DFT results

We ran PBE+SOC on AuAg (space group #187) (remark: doubtful: it includes the strain energy of another functional's geometry) and found that its energy relative to the CuPt type structure is 9.60 meV/atom.
We ran r²SCAN on L10 NiPt (space group #123) (remark: doubtful: it includes the strain energy of another functional's geometry) and found that its energy relative to the CuPt type structure is -24.70 meV/atom.
When L10 FePd (space group P4/mmm) is calculated with SCAN (remark: doubtful: it includes the strain energy of another functional's geometry), the energy relative to the CuPt type structure is -116.0 meV/atom.